Simulation summary

Calculations on aqueous [BaCl(H2O)7]⁺ (dodecahedral, singlet) with B3LYP-D4/C-PCM with 12 explicit outer waters (remark: a structure keeps a stray imaginary mode) yield a number of hydrogen bonds accepted from the outer waters of 8.